{"formula": "cubic scandium trialuminide", "sg": "Pm-3m", "case": "freestanding 0.61 nm (100) film, 3 atomic layers, both faces Al-terminated, with 6 H atoms/nm² adsorbed in an ordered layer on the top face, 300 K, current along [010]", "xc": "RPBE on rescaled r2SCAN geometries", "remark": "not checked against measurements", "Sharvin conductance per unit width [G₀/nm]": 5.18, "specific ballistic conductance Gb/A [×10¹⁵ S/m²]": 0.647, "ballistic G/A as a fraction of the bulk value": 1.13, "fraction of bulk conductivity at the same constant scattering time": 0.835, "ballistic conductance relative to the clean film along the same crystal direction": 0.915}
{"formula": "Ta", "sg": "Im-3m", "case": "free-standing 1.15 nm thick (111) film, 12 atomic layers, 300 K, current along [10-1]", "xc": "RPBE on rescaled r2SCAN geometries", "remark": "not checked against measurements; functionals differ widely on its moments", "width-normalized ballistic conductance at ΔEF = -0.2 eV [G₀/nm]": 10.6, "width-normalized ballistic conductance at ΔEF = -0.1 eV [G₀/nm]": 9.12, "width-normalized ballistic conductance at ΔEF = +0.1 eV [G₀/nm]": 7.54, "width-normalized ballistic conductance at ΔEF = +0.2 eV [G₀/nm]": 7.32}
{"formula": "PtAl", "sg": "P213", "case": "free-standing 2.93 nm thick (100) film, 24 atomic layers, both faces Al/Pt-terminated and cut 0.92 Å above the next Al/Pt layer, 300 K, current along the more conductive in-plane <100> axis", "xc": "PBEsol on rescaled r2SCAN geometries", "remark": "not checked against measurements", "width-normalized ballistic conductance at ΔEF = -0.2 eV [G₀/nm]": 11.1, "width-normalized ballistic conductance at ΔEF = -0.1 eV [G₀/nm]": 8.05, "width-normalized ballistic conductance at ΔEF = +0.1 eV [G₀/nm]": 7.32, "width-normalized ballistic conductance at ΔEF = +0.2 eV [G₀/nm]": 8.23}
{"formula": "hexagonal elemental ruthenium", "sg": "P6_3/mmc", "case": "freestanding 0.95 nm (11-20) film, 7 atomic layers, 300 K, current along [0001]", "xc": "RPBE on rescaled r2SCAN geometries", "remark": "not checked against measurements; functionals differ widely on its moments", "width-normalized ballistic conductance at ΔEF = -0.2 eV [G₀/nm]": 15.8, "width-normalized ballistic conductance at ΔEF = -0.1 eV [G₀/nm]": 15.3, "width-normalized ballistic conductance at ΔEF = +0.1 eV [G₀/nm]": 13.6, "width-normalized ballistic conductance at ΔEF = +0.2 eV [G₀/nm]": 14.9}
{"formula": "cubic molybdenum", "sg": "Im-3m", "case": "freestanding 1.73 nm (100) film, 11 atomic layers, 300 K, current along [011]", "xc": "r2SCAN meta-GGA", "remark": "not checked against measurements", "Sharvin conductance per unit width [G₀/nm]": 19.3, "specific ballistic conductance Gb/A [×10¹⁵ S/m²]": 0.861, "ballistic G/A as a fraction of the bulk value": 0.748, "fraction of bulk conductivity at the same constant scattering time": 0.409}
{"formula": "cubic ruthenium monoaluminide", "sg": "Pm-3m", "case": "freestanding 1.9 nm (110) film, 9 atomic layers, with 7.9 H atoms/nm² adsorbed in an ordered layer on the top face, 300 K, current along [001]", "xc": "PBEsol on rescaled r2SCAN geometries", "remark": "not checked against measurements; a slightly lower magnetic state may exist", "Sharvin conductance per unit width [G₀/nm]": 27.9, "specific ballistic conductance Gb/A [×10¹⁵ S/m²]": 1.14, "ballistic G/A as a fraction of the bulk value": 0.892, "fraction of bulk conductivity at the same constant scattering time": 0.696}
{"formula": "cubic nickel monoaluminide", "sg": "Pm-3m", "case": "freestanding 1.29 nm (100) film, 9 atomic layers, both faces Al-terminated, with 6.1 H atoms/nm² adsorbed in an ordered layer on the top face, 300 K, current along [010]", "xc": "r2SCAN meta-GGA", "remark": "not checked against measurements", "Sharvin conductance per unit width [G₀/nm]": 13.8, "specific ballistic conductance Gb/A [×10¹⁵ S/m²]": 0.832, "ballistic G/A as a fraction of the bulk value": 0.842, "fraction of bulk conductivity at the same constant scattering time": 0.762, "ballistic conductance relative to the clean film along the same crystal direction": 0.898}
{"formula": "cubic columbium", "sg": "Im-3m", "case": "freestanding 1.88 nm (110) film, 8 atomic layers, 300 K, current along [1-1-1]", "xc": "PBEsol on rescaled r2SCAN geometries", "remark": "not checked against measurements", "Sharvin conductance per unit width [G₀/nm]": 34.5, "specific ballistic conductance Gb/A [×10¹⁵ S/m²]": 1.44, "ballistic G/A as a fraction of the bulk value": 0.751, "fraction of bulk conductivity at the same constant scattering time": 0.624}
{"formula": "cubic cobalt disilicide", "sg": "Fm-3m", "case": "freestanding 1.23 nm (111) film, 12 atomic layers, both faces Si-terminated and cut 0.77 Å above the next Co layer, with 8.2 N atoms/nm² adsorbed in an ordered layer on the top face, 300 K, current along [1-21]", "xc": "r2SCAN meta-GGA", "remark": "not checked against measurements; the adsorbed layer is unstable against desorbing as molecules", "width-normalized ballistic conductance at ΔEF = -0.2 eV [G₀/nm]": 11.0, "width-normalized ballistic conductance at ΔEF = -0.1 eV [G₀/nm]": 11.5, "width-normalized ballistic conductance at ΔEF = +0.1 eV [G₀/nm]": 10.4, "width-normalized ballistic conductance at ΔEF = +0.2 eV [G₀/nm]": 9.34}
{"formula": "cubic nickel disilicide", "sg": "Fm-3m", "case": "freestanding 0.38 nm (110) film, 2 atomic layers, 300 K, current along [1-10]", "xc": "RPBE on rescaled r2SCAN geometries", "remark": "not checked against measurements", "width-normalized ballistic conductance at ΔEF = -0.2 eV [G₀/nm]": 2.28, "width-normalized ballistic conductance at ΔEF = -0.1 eV [G₀/nm]": 2.16, "width-normalized ballistic conductance at ΔEF = +0.1 eV [G₀/nm]": 2.87, "width-normalized ballistic conductance at ΔEF = +0.2 eV [G₀/nm]": 3.58}
{"formula": "cubic IrAl", "sg": "Pm-3m", "case": "freestanding 0.75 nm (100) film, 5 atomic layers, both faces Al-terminated, 300 K, current along [010]", "xc": "PBEsol + non-self-consistent spin-orbit coupling on rescaled r2SCAN geometries", "remark": "not checked against measurements; run without spin, though it may be magnetic", "width-normalized ballistic conductance at ΔEF = -0.2 eV [G₀/nm]": 4.57, "width-normalized ballistic conductance at ΔEF = -0.1 eV [G₀/nm]": 5.43, "width-normalized ballistic conductance at ΔEF = +0.1 eV [G₀/nm]": 7.50, "width-normalized ballistic conductance at ΔEF = +0.2 eV [G₀/nm]": 8.06}
{"formula": "hexagonal molybdenum monophosphide", "sg": "P-6m2", "case": "freestanding 1.11 nm (0001) film, 7 atomic layers, both faces P-terminated, 300 K, current along [11-20]", "xc": "PBEsol + non-self-consistent spin-orbit coupling on rescaled r2SCAN geometries", "remark": "not checked against measurements; very sensitive to the Fermi level", "width-normalized ballistic conductance at ΔEF = -0.2 eV [G₀/nm]": 8.31, "width-normalized ballistic conductance at ΔEF = -0.1 eV [G₀/nm]": 4.80, "width-normalized ballistic conductance at ΔEF = +0.1 eV [G₀/nm]": 6.18, "width-normalized ballistic conductance at ΔEF = +0.2 eV [G₀/nm]": 8.82}